Calculated properties

When AlAsGa2In3N5 in Cm is calculated with BLYP (remark: doubtful: it includes the strain energy of another functional's geometry), the E_form is -0.14 eV/atom.
When HgMgSeTe in Pm is calculated with r²SCAN, the average volume per atom is 31.1 A^3/atom.
We ran r2SCAN+SOC on the (100) surface of HfTi3P2 in I4mm (7.2 Å film) (remark: doubtful: it includes the strain energy of another functional's geometry) and found that its γ_surf is 2.08 J m-2.
We ran r2SCAN+SOC on the point defect S_O in rutile tungsten dioxide in P42/mnm (doped with 6.25% sulfur) (remark: doubtful: the cells may differ in a second way, such as a distortion that only some of them made, so their differences needn't come from the stated change) and found that its electronic DOS in a window of about ±0.4 eV centered on the Fermi energy is 0.284 states/eV per atom.
We ran GGA-PBEsol on the neutral point defect Ga_Ni in AgF8GaNi2 in Cmmm (supercell of 24 atoms) and found that its net spin magnetisation per cell is 5.031 μ_B and its largest on-site spin moment is 1.543 μ_B.
When LaNiSi2 in R-3m is calculated with HSE06, the calculated band gap E_g is 0.00 eV.
We ran BLYP on the (110) surface of AlMgNi2 in Fm-3m (8.3 Å thick) and found that its electron work function is 3.89 eV.
When the (110) surface of Heusler AlCo2Ti (6.1 Å thick) is calculated with LDA, the electron work function is 4.92 eV.